First-principles data

1. GaAl3As2Sb2 (Pm): MS2 hole effective mass (harmonic mean over directions) 0.317 mₑ
2. AgCrP2S6 (P2/c), sheet, 2-layer slab: rVV10 (remark: not the ground state) IP 6.13 eV
3. La3MnGaS7 (P6_3), substitutional P impurity at the S site (site 1 of 3), sublattice concentration 1/14: BEEF-vdW (remark: not the ground state; doubtful: it includes the strain energy of another functional's geometry) substitutional energy 2.55 eV
4. SrTlO2Br (P21/m), (010) surface, 6.5 Å film: HSE06 IP 6.21 eV
5. Pt2Ni5 (C2/m), (001) slab, film thickness 5.7 Å: PBEsol surface energy σ 2.58 J m-2
6. Sc4Co2Au (R-3m), (0001) slab, film thickness 7.1 Å: HSE06 calculated band gap 0.00 eV
7. Pb3S2Se (C2/c): PBEsol Debye temperature Θ_D from the average sound velocity 221.1 K
8. HfZr2CN2 (I4/mmm), (110) surface, 6.9 Å film: r2SCAN work function φ 2.50 eV
9. MnNi5Zn6 (Immm): PBEsol cell length a 3.780 Å, lattice parameter b 6.597 Å, unit-cell edge length c 11.30 Å, density ρ 8.730 g/cm3, nearest-neighbor distance averaged over all atoms 2.479 Å, shortest interatomic distance 2.446 Å
10. BaScP (P4/nmm), neutral Sc-on-Ba antisite defect, 24-site supercell, all Δμ = 0 relative to the elemental phases: LDA (remark: doubtful: it includes the strain energy of another functional's geometry) defect formation energy 1.52 eV
11. Zn6S3Se2Te (Cm), Sb substituting for S (site 2 of 3), 1 in 9: DD-PBE0 (remark: doubtful: the moment doesn't fit the electron count, so bands are partly filled on this k-mesh) calculated largest E_g near the Fermi energy 1.231 eV, calculated energy gap between occupied and unoccupied states 0.000 eV, total magnetic moment per cell 0.750 μB, maximum local spin moment 0.198 μB
12. Mg2Pd5Au5 (C2/m), neutral Pd vacancy (next to 8 Au, 2 Mg and 2 Pd), 36-atom cell, from the pure elements: r2SCAN defect formation energy 1.12 eV
13. V5Cr4Zn (P4/mmm): r2SCAN cell length a 2.929 Å, unit-cell edge length c 14.53 Å, density ρ 7.036 g/cm3, nearest-neighbor distance averaged over all atoms 2.498 Å, shortest interatomic distance 2.442 Å
14. NiPtO4 (P2/m): r2SCAN+rVV10 density ρ 8.302 g/cm3, nearest-neighbor distance averaged over all atoms 1.909 Å, mean nearest-neighbour (NN) distance of nickel for a coordination number of 6 1.898 Å, mean nearest-neighbour (NN) distance of platinum for a coordination number of 6 2.011 Å
15. La2PtAl3 (R-3m), neutral Pt-site vacancy, 24-atom supercell: HSE06 mean density of states in a window of roughly ±0.4 eV centred on E_F 0.460 states/eV per atom
16. La2PdAl6 (P-3m1), (10-10) slab, film thickness 5.2 Å: HISS (remark: doubtful) mean density of states in a window of roughly ±0.2 eV centred on E_F 0.353 states/eV per atom